First-principles data

Within HSE06, AlCaLi2S4 [I-42m, No. 121] is found to have a computed VBM–CBM gap of 0.00 eV. Co5Ni [P4/mmm, No. 123] was studied in r2SCAN+SOC, where its average DOS within approximately ±0.2 eV of the Fermi level equals 0.762 states/eV per atom, its max. atomic spin moment ms equals 1.944 Bohr magnetons and its maximum absolute site-resolved orbital moment m_orb equals 0.074 Bohr magnetons. Within PBEsol, TaNO [C2/m] (+2.4% biaxial strain in the (100) plane) is found to have a static dielectric constant of 46.5. Within HLE17, NaLaIn2I6 [R3] (remark: doubtful) is found to have a computed direct gap Eg,dir of 0.895 eV. Within rVV10, HfS5SeSn2 [Cm, No. 8] (uniaxially strained by -1.5% along [001]) is found to have an elastic strain energy of 0.561 meV/atom and a uniaxial stress (+ tensile, − compressive) of -0.520 GPa. CsRbAgSb [Ama2] (-1.5% biaxial strain in the (001) plane) was studied in PET-OMAD-S (machine-learned potential), where its V/N equals 37.5 Å3/atom. Hf2SSe2Te [P3m1, No. 156] was studied in LDA, where its average DOS within approximately ±0.2 eV of the Fermi level equals 0.223 states/eV per atom. ZnC4H4S4 [C2, No. 5] was studied in PBEsol, where its G_Hill equals 9.37 GPa, its Hill-averaged Young's modulus equals 24.09 GPa, its Poisson's ratio from the Hill-averaged bulk and shear moduli equals 0.286, its longitudinal sound speed in the polycrystalline material equals 4.027 km s⁻¹ and its polycrystalline shear wave velocity equals 2.205 km s⁻¹. O3PdSr2 [Immm, No. 71] was studied in LDA (remark: doubtful: the gap is so narrow that the bands may be crossed or inverted), where its computed VBM–CBM gap equals 0.06 eV. Within HISS, MgAg2SnTe4 [I-4] is found to have a computed direct gap Eg,dir of 1.368 eV. Within r2SCAN, Al4SrY [I-4m2, No. 119] is found to have an average DOS within approximately ±0.2 eV of the Fermi level of 0.619 states/eV per atom. Within HSE06, AsBiLu4PSb [P2/m, No. 10] is found to have an E_f of -1.37 eV per atom. BiO4Ta [Cm, No. 8] was studied in WC (remark: doubtful: it includes the strain energy of another functional's geometry), where its E_f equals -2.18 eV per atom. Within GW (G₀W₀@HSE06), GaO2SeY [P4mm, No. 99] is found to have a computed VBM–CBM gap of 3.24 eV. Within PBEsol, Ag2GeSTe2 [Cmc21, No. 36] (at p = 3 GPa) (remark: without LO-TO splitting) is found to have a maximum zone-center phonon frequency (no LO-TO splitting) of 333 cm⁻¹. Within BEEF-vdW, ordered Si0.5Ge0.5 [P-3m1, No. 164] (ε_biax = +0.75% in the (0001) plane) is found to have a V/N of 22.4 Å3/atom. HfNi2P2 [P-3m1, No. 164] was studied in PBEsol, where its G_Hill equals 70.58 GPa, its Hill-averaged Young's modulus equals 187.4 GPa, its elastic modulus C11 equals 274.0 GPa, its elastic modulus C12 equals 115.0 GPa, its elastic modulus C13 equals 144.7 GPa and its elastic modulus C33 equals 275.9 GPa. Mg6SSeTe4 [C2/m, No. 12] was studied in PET-OMAD-S (machine-learned potential) (remark: without LO-TO splitting), where its maximum zone-center phonon frequency (no LO-TO splitting) equals 287 cm⁻¹. Within MACE-MPA-0 (machine-learned potential), Cr4MgMnSe8 [F-43m, No. 216] is found to have a V/N of 22.1 Å3/atom. Within PBEsol, La3AlC [Pm-3m] is found to have a V/N of 27.0 Å3/atom. CdMgS3Zn [P3m1, No. 156] (ε_biax = -2.4% in the (0001) plane) was studied in HSE06, where its computed direct gap Eg,dir equals 2.677 eV. Within PBEsol, Mg2Pd3In [R-3m] is found to have an elastic modulus C33 of 206.1 GPa, an elastic modulus C44 of 39.69 GPa, a Poisson's ratio from the Hill-averaged bulk and shear moduli of 0.324, a longitudinal sound speed in the polycrystalline material of 4.763 km s⁻¹, a polycrystalline shear wave velocity of 2.431 km s⁻¹ and a Debye temperature from elastic constants of 310.4 K. Within r2SCAN, Al2LaSi2 [P-3m1, No. 164] is found to have a lowest Γ-point phonon frequency excluding acoustic modes (imaginary reported as negative) of 136.1 cm⁻¹. SSeTlY [P-6m2, No. 187] was studied in r2SCAN (remark: without LO-TO splitting), where its maximum zone-center phonon frequency (no LO-TO splitting) equals 286 cm⁻¹.